Calculated properties

MACE-MPA-0 (machine-learned potential) predicts that SrMgZn2 in R-3m (on the lattice of SrMgCu2) has a lowest ω_opt(Γ) (< 0 if imaginary) of 93.38 cm^-1. LDA gives C₄Nb₂SiTi in P3m1 an electronic density of states near the Fermi level (within about 0.2 eV) of 0.492 states/eV per atom. MACE-MPA-0 (machine-learned potential) predicts that AlOZr₆ in R3̄ has an elastic tensor component C44 of 28.58 GPa, a Poisson's ratio (Hill) of 0.386, a longitudinal wave speed c_L in a polycrystal of 4.601 km/s, a polycrystalline shear wave velocity of 1.979 km/s and an elastic Debye temperature θ_D of 247.0 K. HISS+SOC gives O₆PbSSr in P312 a computed minimum direct energy gap of 4.366 eV. r2SCAN+SOC predicts that YScAg4 in C2/m (+1.5% biaxial strain in the (010) plane) has a volume per atom of 20 A^3/atom. LDA gives Sn2Sb2STe4 in P-3m1 a lowest ω_opt(Γ) (< 0 if imaginary) of 31.04 cm^-1. r²SCAN gives CdTi₂ in Fmmm a cell length a of 4.008 angstrom, a cell parameter along the b axis of 4.031 angstrom, a unit cell dimension c of 13.49 angstrom, a density of 6.342 g/cm3, an average nearest-neighbor distance of 2.818 angstrom and a mean interatomic distance between cadmium and its 12 nearest neighbouring atoms of 3.030 angstrom. optB88-vdW gives MoP in P6̄m2 an electronic density of states near the Fermi level (within about 0.2 eV) of 0.421 states/eV per atom, an avg. Fermi velocity v_F of 5.815 10⁵ m/s, a ħω_p (directional average) of 5.287 eV, a ħω_p,ab of 4.997 eV, a c-axis Drude plasma frequency of 5.823 eV and a direction-averaged ρλ of 11.41 10⁻¹⁶ Ω m². HSE gives Al₂As₂BiIn in P3m1 (on the lattice of InAl2As2Sb) a computed bandgap of 0.4 eV. r²SCAN predicts that ordered Cd₀.₇₅Hg₀.₂₅S₀.₅Te₀.₅ in P3m1 (+1% uniaxial strain along [0001]) has an elastic strain energy of 0.561 meV/atom and a σ (uniaxial, tension positive) of 0.597 GPa. SG4 gives BCu₂Se₄Tl in I4̄ a volume per atom of 21 A^3/atom. vdW-DF gives PbMgO2 in Pnma (at 8 GPa) (remark: doubtful: it relaxed to a cell whose proportions differ from the given one's by over 8%) a volume per atom of 14 A^3/atom. DD-PBE0+SOC predicts that AlGa₃O₈Ti in Cm (at 10 GPa) has a computed bandgap of 5.3 eV. GGA-PBEsol gives Cu₂HfY₃ in P4/mmm an electronic density of states near the Fermi level (within about 0.2 eV) of 0.897 states/eV per atom, a Hill-averaged shear modulus G_H of 41.10 GPa, a VRH-averaged elastic modulus E of 104.2 GPa, an elastic tensor component C11 of 128.6 GPa, an elastic tensor component C12 of 42.89 GPa and an elastic tensor component C13 of 52.35 GPa. r²SCAN gives gamma′-Co₃Ti (-3.6% biaxial strain in the (111) plane, other dimensions held) (remark: doubtful) a lowest ω_opt(Γ) (< 0 if imaginary) of 206.7 cm^-1. HSE gives La₃Sb₂Te in P3̄m1 a volume per atom of 35 A^3/atom. HSE gives As₂NbSn₂Ti in P4mm an electronic density of states near the Fermi level (within about 0.2 eV) of 0.203 states/eV per atom. HSE predicts that LuZnPO in R-3m has a computed minimum direct energy gap of 1.829 eV. MS-B86bl predicts that PdSiSO2 in Pmma (at 4 GPa) has an electronic density of states near the Fermi level (within about 0.2 eV) of 0.037 states/eV per atom. GGA-PBEsol gives F₆PdSr in Fm3̄m (+3% biaxial strain in the (001) plane) an elastic strain energy of 13.06 meV/atom and a direction-averaged in-plane stress σ_ip (positive for tension) of 3.173 GPa. r²SCAN predicts that Ru₂VZn in P4/mmm (-0.5% uniaxial strain along [110]) has an electronic density of states near the Fermi level (within about 0.2 eV) of 0.641 states/eV per atom, an avg. Fermi velocity v_F of 3.713 10⁵ m/s, an elastic strain energy of 0.299 meV/atom and a σ (uniaxial, tension positive) of -1.487 GPa. HSE gives B₂CLaRh₂ in I4/mmm a formation energy from the elements of -0.7 eV/atom. r²SCAN predicts that AlCu3 in Pmmm has a volume per atom of 12 A^3/atom. r²SCAN gives NiSc₂Zn in Cmmm a volume per atom of 17 A^3/atom.